First-principles data

Formula, System, Functional, Remark, ΔE vs. bulk rutile (P42/mnm) [meV per cation], Bulk transformation energy from rutile (P42/mnm) to the polymorph from which the slab was cut [meV per cation]
self-standing TiO2(111) film of 4 cationic layers derived from the bulk brookite structure, "hkl relative to a 9.2 Å × 5.4 Å × 5.1 Å cell, unpassivated", r2SCAN on r2SCAN+rVV10 geometries, not checked against measurements; these methods wrongly put other TiO2 phases below rutile, 259.0, -28.7